DFT results

BaIrO<sub>4</sub> (space group P-1), (-111) surface plane by r²SCAN => specific surface energy 0.47 J m⁻²
Ba<sub>4</sub>Ga<sub>6</sub>O<sub>13</sub> (space group I-43m) by HSE => calculated E<sub>g</sub> (direct) 4.02 eV
Ce<sub>2</sub>LiOs<sub>3</sub> (space group C2/m), (001) surface plane by r²SCAN => work function 2.61 eV
Cs<sub>2</sub>F<sub>4</sub>Sn (space group Pmmn) by r²SCAN => bulk modulus B 13 GPa
O<sub>5</sub>SnZr<sub>2</sub> (space group C2/c), N-for-O substitution (NO) by the study of a defect (r2SCAN+rVV10, against HSE06's band edges) => defect formation energy at mid-gap under the most favorable growth conditions 1.60 eV
AlC<sub>2</sub>NSi<sub>2</sub> (space group P3m1) by r2SCAN+rVV10 => formation energy from the elements -0.74 eV per atom
ZrRuSe (space group P4/nmm) by r²SCAN (remark: the magnetic order is undecided) => magnetic moment per atom 0.19 μB per atom
Ga3Al5O12 (space group R3c) by r²SCAN => density 4.99 g/cm3, energy above the lowest-energy combination of other phases 15 meV/atom, cohesive energy per atom 5.86 eV per atom
scandium orthotantalate (ScTaO<sub>4</sub>) (space group P2<sub>1</sub>/c) by G₀W₀@r2SCAN => calculated G0W0 band gap 4.58 eV
CGe<sub>2</sub>RhTa<sub>3</sub> (space group Fd-3m) by GGA-PBEsol => magnetic moment per atom 0.00 μB per atom
BaCs<sub>5</sub>K<sub>3</sub>O<sub>9</sub>Ti<sub>2</sub> (space group P-1) by r²SCAN => magnetic moment per atom 0.00 μB per atom
CuHfRbS<sub>3</sub> (space group Cmcm) by r²SCAN => magnetic moment per atom 0.00 μB per atom
Hf2Pt2SnGe (space group I-42d) by r2SCAN+rVV10 => bulk modulus B 162 GPa
Al<sub>3</sub>GeSr (space group P4/mmm), (001) surface plane, terminated at a different atomic plane by r²SCAN => specific surface energy 0.67 J m⁻²
LiO<sub>3</sub>Re (space group Pccn) by r²SCAN => magnetic moment per atom 0.00 μB per atom
Cl<sub>3</sub>PtS<sub>4</sub>SbSn (space group P-1), Ca-for-Sb substitution (CaSb) by r2SCAN+rVV10, against HSE06's band edges => depth of the donor charge transition level from the CBM 1.95 eV, acceptor level above the VBM 0.23 eV, deepest defect level measured from the nearest band edge 0.23 eV